First-principles data

C10H24Br6Ga2P2 (P-1) by r2SCAN+rVV10 => principal EFG component Vzz at the Ga site -3.36 ×10²¹ V/m², quadrupole asymmetry parameter for gallium 0.43, magnitude of the Ga quadrupole coupling constant 13.9 MHz, maximum gallium nuclear quadrupole resonance (NQR) frequency 7.17 MHz, principal EFG component Vzz at the P site -3.54 ×10²¹ V/m², quadrupole asymmetry parameter for phosphorus 0.57
Mn₃Sb(PO₄)₄ (Pm) by r2SCAN+U => principal EFG component Vzz at the Sb site 12.6 ×10²¹ V/m², quadrupole asymmetry parameter for antimony 0.71, magnitude of the Sb quadrupole coupling constant 165 MHz, maximum antimony nuclear quadrupole resonance (NQR) frequency 45.9 MHz
MgIn₂Ga (P4/mmm) by r2SCAN => principal EFG component Vzz at the Mg site -0.13 ×10²¹ V/m², quadrupole asymmetry parameter for magnesium 0.00, magnitude of the Mg quadrupole coupling constant 0.640 MHz, maximum magnesium nuclear quadrupole resonance (NQR) frequency 0.192 MHz, principal EFG component Vzz at the In site 3.55 ×10²¹ V/m², quadrupole asymmetry parameter for indium 0.59
Ti₂MnCo₃ (Cmmm) by r2SCAN => principal EFG component Vzz at the Ti site 0.17 ×10²¹ V/m², quadrupole asymmetry parameter for titanium 0.60, magnitude of the Ti quadrupole coupling constant 0.994 MHz, maximum titanium nuclear quadrupole resonance (NQR) frequency 0.205 MHz, principal EFG component Vzz at the Mn site 0.61 ×10²¹ V/m², quadrupole asymmetry parameter for manganese 0.73
Y₁₂Cu₆In (Im3̄) by r2SCAN => principal EFG component Vzz at the In site 0.00 ×10²¹ V/m²
Cr₆CN (P1̄) by r2SCAN => principal EFG component Vzz at the C site 0.80 ×10²¹ V/m², quadrupole asymmetry parameter for carbon 0.51, principal EFG component Vzz at the N site 1.65 ×10²¹ V/m², quadrupole asymmetry parameter for nitrogen 0.92, magnitude of the N quadrupole coupling constant 0.818 MHz, maximum nitrogen nuclear quadrupole resonance (NQR) frequency 0.802 MHz
La₂AlSb₄ (P4̄m2) by r2SCAN+rVV10 => principal EFG component Vzz at the La site -4.39 ×10²¹ V/m², quadrupole asymmetry parameter for lanthanum 0.45, magnitude of the La quadrupole coupling constant 21.8 MHz, maximum lanthanum nuclear quadrupole resonance (NQR) frequency 4.58 MHz, principal EFG component Vzz at the Al site -0.19 ×10²¹ V/m², quadrupole asymmetry parameter for aluminum 0.00
Sc4Co3Ni (P4/mmm) by r2SCAN => principal EFG component Vzz at the Sc site -0.17 ×10²¹ V/m², quadrupole asymmetry parameter for scandium 0.64, magnitude of the Sc quadrupole coupling constant 0.909 MHz, maximum scandium nuclear quadrupole resonance (NQR) frequency 0.186 MHz, principal EFG component Vzz at the Ni site 0.88 ×10²¹ V/m², quadrupole asymmetry parameter for nickel 0.00
Ra₂CaC₆O₆N₆ (R3̄) by r2SCAN => principal EFG component Vzz at the Ra site 31.3 ×10²¹ V/m², quadrupole asymmetry parameter for radium 0.00, principal EFG component Vzz at the Ca site -2.17 ×10²¹ V/m², quadrupole asymmetry parameter for calcium 0.00, magnitude of the Ca quadrupole coupling constant 2.14 MHz, maximum calcium nuclear quadrupole resonance (NQR) frequency 0.458 MHz
Ca₂Ir₂O₇ (Fd3̄m) by r2SCAN => principal EFG component Vzz at the Ca site -8.95 ×10²¹ V/m², quadrupole asymmetry parameter for calcium 0.00, magnitude of the Ca quadrupole coupling constant 8.83 MHz, maximum calcium nuclear quadrupole resonance (NQR) frequency 1.89 MHz
Sr₂YPt₉ (R3̄m) by r2SCAN => principal EFG component Vzz at the Sr site -0.52 ×10²¹ V/m², quadrupole asymmetry parameter for strontium 0.00, magnitude of the Sr quadrupole coupling constant 3.84 MHz, maximum strontium nuclear quadrupole resonance (NQR) frequency 0.639 MHz, principal EFG component Vzz at the Y site 10.5 ×10²¹ V/m², quadrupole asymmetry parameter for yttrium 0.00
La2Pt3CuSb4 (P-4m2) by r2SCAN => principal EFG component Vzz at the La site -2.28 ×10²¹ V/m², quadrupole asymmetry parameter for lanthanum 0.61, magnitude of the La quadrupole coupling constant 11.4 MHz, maximum lanthanum nuclear quadrupole resonance (NQR) frequency 2.34 MHz, principal EFG component Vzz at the Cu site -1.84 ×10²¹ V/m², quadrupole asymmetry parameter for copper 0.00
Cs₃YTh₂Se₆ (C2/m) by r2SCAN+rVV10 => principal EFG component Vzz at the Y site 0.38 ×10²¹ V/m², quadrupole asymmetry parameter for yttrium 0.12, principal EFG component Vzz at the Th site 6.25 ×10²¹ V/m², quadrupole asymmetry parameter for thorium 0.00, magnitude of the Th quadrupole coupling constant 470 MHz, maximum thorium nuclear quadrupole resonance (NQR) frequency 141 MHz
LaPdAl2 (Cmcm) by r2SCAN => principal EFG component Vzz at the La site 15.3 ×10²¹ V/m², quadrupole asymmetry parameter for lanthanum 0.83, magnitude of the La quadrupole coupling constant 76.3 MHz, maximum lanthanum nuclear quadrupole resonance (NQR) frequency 15.1 MHz, principal EFG component Vzz at the Pd site -3.18 ×10²¹ V/m², quadrupole asymmetry parameter for palladium 1
NiAuS₂ (P6₃/mmc) by r2SCAN => principal EFG component Vzz at the Ni site 2.24 ×10²¹ V/m², quadrupole asymmetry parameter for nickel 0.00, magnitude of the Ni quadrupole coupling constant 8.79 MHz, maximum nickel nuclear quadrupole resonance (NQR) frequency 4.40 MHz, principal EFG component Vzz at the S site 1.65 ×10²¹ V/m², quadrupole asymmetry parameter for sulfur 0.00
Sc3RhGa3Si2 (P-62m) by r2SCAN => principal EFG component Vzz at the Sc site 1.35 ×10²¹ V/m², quadrupole asymmetry parameter for scandium 0.03, magnitude of the Sc quadrupole coupling constant 7.20 MHz, maximum scandium nuclear quadrupole resonance (NQR) frequency 1.54 MHz, principal EFG component Vzz at the Rh site 3.92 ×10²¹ V/m², quadrupole asymmetry parameter for rhodium 0.00
Ni₂Cu₂Ga (C2/m) by r2SCAN => principal EFG component Vzz at the Ni site -2.35 ×10²¹ V/m², quadrupole asymmetry parameter for nickel 0.72, magnitude of the Ni quadrupole coupling constant 9.22 MHz, maximum nickel nuclear quadrupole resonance (NQR) frequency 4.99 MHz, principal EFG component Vzz at the Cu site 1.19 ×10²¹ V/m², quadrupole asymmetry parameter for copper 0.89
Na₂SrCeCl₈ (P2/m) by r2SCAN+rVV10 => principal EFG component Vzz at the Na site 0.50 ×10²¹ V/m², quadrupole asymmetry parameter for sodium 0.56, magnitude of the Na quadrupole coupling constant 1.25 MHz, maximum sodium nuclear quadrupole resonance (NQR) frequency 0.654 MHz, principal EFG component Vzz at the Sr site -9.73 ×10²¹ V/m², quadrupole asymmetry parameter for strontium 0.50
CaNi₂Zn₁₀ (Fmmm) by r2SCAN => principal EFG component Vzz at the Ca site -1.56 ×10²¹ V/m², quadrupole asymmetry parameter for calcium 0.31, magnitude of the Ca quadrupole coupling constant 1.53 MHz, maximum calcium nuclear quadrupole resonance (NQR) frequency 0.326 MHz, principal EFG component Vzz at the Ni site -2.53 ×10²¹ V/m², quadrupole asymmetry parameter for nickel 0.24
Y₂Zn₅Si (Cmcm) by r2SCAN => principal EFG component Vzz at the Si site -0.78 ×10²¹ V/m², quadrupole asymmetry parameter for silicon 0.63
Pt5GeSb (P4/mmm) by r2SCAN => principal EFG component Vzz at the Ge site 1.07 ×10²¹ V/m², quadrupole asymmetry parameter for germanium 0.00, magnitude of the Ge quadrupole coupling constant 5.09 MHz, maximum germanium nuclear quadrupole resonance (NQR) frequency 0.849 MHz, principal EFG component Vzz at the Sb site 5.10 ×10²¹ V/m², quadrupole asymmetry parameter for antimony 0.00
RbTlGeOSeS (C2/m) by r2SCAN+rVV10 => principal EFG component Vzz at the Rb site 3.17 ×10²¹ V/m², quadrupole asymmetry parameter for rubidium 0.29, magnitude of the Rb quadrupole coupling constant 10.2 MHz, maximum rubidium nuclear quadrupole resonance (NQR) frequency 5.18 MHz, principal EFG component Vzz at the Tl site 11.8 ×10²¹ V/m², quadrupole asymmetry parameter for thallium 0.88
In4SiS4 (Cc) by r2SCAN+rVV10 => principal EFG component Vzz at the Si site -0.62 ×10²¹ V/m², quadrupole asymmetry parameter for silicon 0.43
MgIr₃Si₇ (R3̄c) by r2SCAN => principal EFG component Vzz at the Mg site 0.54 ×10²¹ V/m², quadrupole asymmetry parameter for magnesium 0.00, magnitude of the Mg quadrupole coupling constant 2.59 MHz, maximum magnesium nuclear quadrupole resonance (NQR) frequency 0.778 MHz
Mg3RhCu2 (P4/mmm) by r2SCAN => principal EFG component Vzz at the Rh site 3.50 ×10²¹ V/m², quadrupole asymmetry parameter for rhodium 0.00, principal EFG component Vzz at the Cu site -1.25 ×10²¹ V/m², quadrupole asymmetry parameter for copper 0.00, magnitude of the Cu quadrupole coupling constant 6.66 MHz, maximum copper nuclear quadrupole resonance (NQR) frequency 3.33 MHz
YNi2RhGa4 (R-3m) by r2SCAN => principal EFG component Vzz at the Rh site -1.05 ×10²¹ V/m², quadrupole asymmetry parameter for rhodium 0.00
Mn₂S₃ (R3̄) by r2SCAN => principal EFG component Vzz at the S site -4.62 ×10²¹ V/m², quadrupole asymmetry parameter for sulfur 0.67, magnitude of the S quadrupole coupling constant 7.76 MHz, maximum sulfur nuclear quadrupole resonance (NQR) frequency 4.16 MHz
ScO (R3̄m) by r2SCAN => principal EFG component Vzz at the O site -1.93 ×10²¹ V/m², quadrupole asymmetry parameter for oxygen 0.00, magnitude of the O quadrupole coupling constant 1.20 MHz, maximum oxygen nuclear quadrupole resonance (NQR) frequency 0.359 MHz
Sc₁₂Mg₃Zr (P4/mmm) by r2SCAN => principal EFG component Vzz at the Zr site 1.98 ×10²¹ V/m², quadrupole asymmetry parameter for zirconium 0.00, magnitude of the Zr quadrupole coupling constant 8.44 MHz, maximum zirconium nuclear quadrupole resonance (NQR) frequency 2.53 MHz
Ba₂Mg₃AgSn₄ (P4̄m2) by r2SCAN => principal EFG component Vzz at the Ba site 3.06 ×10²¹ V/m², quadrupole asymmetry parameter for barium 0.37, magnitude of the Ba quadrupole coupling constant 17.4 MHz, maximum barium nuclear quadrupole resonance (NQR) frequency 8.92 MHz
Sc4Mg3Pd (P4/mmm) by r2SCAN => principal EFG component Vzz at the Pd site -4.15 ×10²¹ V/m², quadrupole asymmetry parameter for palladium 0.00, magnitude of the Pd quadrupole coupling constant 66.3 MHz, maximum palladium nuclear quadrupole resonance (NQR) frequency 19.9 MHz
Cm₄VO₄Se₄ (C2/m) by r2SCAN => principal EFG component Vzz at the V site -5.44 ×10²¹ V/m², quadrupole asymmetry parameter for vanadium 0.01, magnitude of the V quadrupole coupling constant 6.84 MHz, maximum vanadium nuclear quadrupole resonance (NQR) frequency 1.47 MHz